DFT results

* VCa$_{5}$O$_{6}$ (C2/m), -2% uniaxial strain along [010]: DFT-HSE06 (remark: not the ground state) calculated band gap 2.71 eV
* Ag$_{2}$MgBa (R-3m): MACE-MPA-0 (machine-learned potential) formation energy -0.26 eV/atom
* ScAg2Al3 (P6/mmm): DFT-r2SCAN volume 17.8 Å³/atom
* AlCdAgSe$_{3}$ (Cm): HSE12 calculated band gap 1.65 eV
* Ni$_{2}$ZrSi$_{2}$ (I4/mmm), +2.4% biaxial strain in the (001) plane, other dimensions held: DFT-r2SCAN calculated band gap 0.00 eV
* Zr4CN (Cmmm): DFT-r2SCAN density of states within about 0.2 eV of the Fermi level 0.553 states/eV per atom
* BaCaPdGa (R3m): DFT-PBEsol density of states within about 0.2 eV of the Fermi level 0.938 states/eV per atom, shear modulus (Hill average) 8.43 GPa, Young's modulus (Hill average) 22.48 GPa, elastic constant C11 53.73 GPa, elastic constant C12 35.93 GPa, elastic constant C13 12.08 GPa
* Zr$_{3}$Si$_{4}$C$_{7}$ (R3m): DFT-PBEsol (remark: doubtful) mean electronic relative permittivity 14.75, long-wavelength refractive index (mean over directions) 3.840